DFT results

compound & space group & theory & width of the clear window above the lowest plasmon [eV] & width of the hyperbolic range of photon energy [eV] & chroma C* & lightness L* & redness a* & yellowness b* \\
\hline
Na$_4$Sn$_2$P$_2$Cl$_3$ & R$\bar{3}$m & DFT-r2SCAN & 0.40 & 0.22 & 2 & 59 & 0.00 & 2 \\
rutile NbO2 & P42/mnm & DFT-r2SCAN & 0.72 & 1.36 & 4 & 65 & 0.00 & 4 \\
MgZr$_2$N$_3$ & Cmmm & DFT-r2SCAN & 0.64 & 0.23 & 27 & 46 & 27 & 1 \\
Na$_3$SnBi$_2$ & Fmm2 & r²SCAN+rVV10 & 0.00 & 1.55 & 1 & 84 & -1 & 0.0 \\
Y$_3$S$_3$Cl & Pm$\bar{3}$m & DFT-r2SCAN & 0.29 & 0.00 & 16 & 37 & -15 & 3 \\
CaNd$_2$B$_{15}$H$_2$ & I4/mmm & DFT-r2SCAN & 0.54 & 0.35 & 22 & 42 & -5 & -22 \\
C$_{10}$H$_2$F$_3$ & Amm2 & DFT-r2SCAN & 1.12 & 1.28 & 42 & 40 & 33 & 26 \\
Tb$_7$P$_2$S$_6$ & Fm$\bar{3}$m & DFT-r2SCAN & 0.60 & 0.00 & 21 & 38 & -9 & -19 \\